DFT-r2SCAN gives TiReB (titanium rhenium boride) (space group Cmcm, No. 63) (remark: −1.07 eV and −0.76 eV on other faces) an adsorption energy of H by r2SCAN of -1.03 eV.
DFT-r2SCAN gives Pd13Si2 (palladium silicide) (space group P-1, No. 2) an adsorption energy of H by r2SCAN of -0.72 eV.
DFT-r2SCAN gives a (010)-oriented surface of Nb4GaB (niobium gallium boride) (space group Cmcm, No. 63) (slab: large) an adsorption energy of H by r2SCAN of -0.81 eV, an adsorption energy of OH by r2SCAN of -1.969 eV and an adsorption energy of H less that of OH by r2SCAN of 1.16 eV.
DFT-r2SCAN predicts that intermetallic SrMg8Ag4 (space group I4/mmm, No. 139) has an adsorption energy of H by r2SCAN of -0.563 eV, an adsorption energy of CO by r2SCAN of -1.37 eV and an adsorption energy of H less that of CO by r2SCAN of 0.81 eV.